crystal, space group, functional, ΔHf [eV/atom]
CaGeOsO₅, "C2/c, no. 15", r²SCAN, -1.94